DFT results

lanthanum manganese cobalt germanide (La2MnCo3Ge4) (C222, No. 21); PET-OMat-S (machine-learned potential); bulk elastic modulus 86 GPa
As3Be4Na4P (Imm2, No. 44); GGA-PBEsol; bulk elastic modulus 48 GPa
nickel tin antimonide (Ni6SnSb) (P-6m2, No. 187); PET-OMat-S (machine-learned potential); bulk elastic modulus 168 GPa
ordered Sn0.2Ge0.4Si0.4 (Imm2, No. 44); GGA-PBEsol; bulk elastic modulus 70 GPa
SrCu4P2 (R-3m); HSE; bulk elastic modulus 89 GPa
zirconium titanium platinum silicide (ZrTiPt2Si2) (P-4m2, No. 115); MACE-MPA-0+D3(BJ) (machine-learned potential); bulk elastic modulus 194 GPa
ilmenite-type GeO3Zn (R-3, No. 148); PET-OMAD-S (machine-learned potential); bulk elastic modulus 180 GPa
intermetallic MgCaAuAg (F-43m, No. 216); HSE; bulk elastic modulus 54 GPa
intermetallic HfTiNbIn (P4mm, No. 99); GGA-PBEsol; bulk elastic modulus 118 GPa
In2Sc3P4N (Cm); PET-OMAD-S (machine-learned potential); bulk elastic modulus 83 GPa
zirconium nitride (Zr6N) (P-31m, No. 162); PET-MAD-S 1.6 (machine-learned potential); bulk elastic modulus 99 GPa
GaOPS3 (P1, No. 1); SevenNet-0 (machine-learned potential); bulk elastic modulus 22 GPa